DFT results

a learned potential run on a-Si0.51Mg0.4Ta0.09Ox finished: mass density ρm = 3.161 g/cc, number density n = 75.542 atoms/nm³, cation coordination number (average) = 4.453
r2SCAN+rVV10 run on amorphous Sb10Te82Se8 (remark: a learned potential made the glass) finished: material density = 5.767 g/cc, elastic modulus (E) = 20.289 GPa, average atomic coordination = 2.343, mean nearest-neighbour bond distance = 2.841 angstrom, formation energy = 0.078 eV/atom
r2SCAN+rVV10 run on amorphous As39Se52Te9 (remark: a learned potential made the glass) finished: material density = 4.65 g/cc
r2SCAN+rVV10 run on a-HfMgOx (Hf:Mg = 89:11) (remark: a learned potential made the glass) finished: material density = 9.162 g/cc, elastic modulus (E) = 161.712 GPa, avg. CN of cations = 6.378, mean nearest-neighbour bond distance = 2.107 angstrom, formation energy = -3.673 eV/atom
r2SCAN+rVV10 run on a-Al0.36Na0.31Si0.17Zr0.16Ox (remark: a learned potential made the glass) finished: material density = 3.09 g/cc
r2SCAN+rVV10 run on a-Al-Si-O-N (cation ratio Al:Si = 65:35, N/(N+O) = 0.18) (remark: a learned potential made the glass) finished: material density = 2.98 g/cc
a learned potential run on a-Ge–As–Se–S (12 at.% Ge, 29 at.% As, 20.1 at.% Se and 38.9 at.% S) finished: mass density ρm = 3.337 g/cc, number density n = 34.189 atoms/nm³, average coordination number Z = 2.540
r2SCAN+rVV10 run on amorphous zinc tin indium oxide (Zn0.38Sn0.37In0.25O1.495) (remark: a learned potential made the glass) finished: material density = 6.416 g/cc, elastic modulus (E) = 110.081 GPa, avg. CN of cations = 5.288, mean nearest-neighbour bond distance = 2.073 angstrom, formation energy = -1.719 eV/atom
r2SCAN+rVV10 run on a-Hf-Zr-O-N (cation ratio Hf:Zr = 59:41, N/(N+O) = 0.27) (remark: a learned potential made the glass) finished: material density = 8.07 g/cc
r2SCAN+rVV10 run on a-Ge–Si–Te–Se (6 at.% Ge, 15 at.% Si, 25 at.% Te and 54 at.% Se) (remark: a learned potential made the glass) finished: material density = 4.25 g/cc
DFT (r2SCAN) run on W–Y amorphous alloy (69 at.% W and 31 at.% Y) (remark: a learned potential made the glass) finished: material density = 12.3 g/cc
r2SCAN+rVV10 run on a-Al-Sc-O-N (cation ratio Al:Sc = 80:20, N/(N+O) = 0.35) (remark: a learned potential made the glass) finished: material density = 3.24 g/cc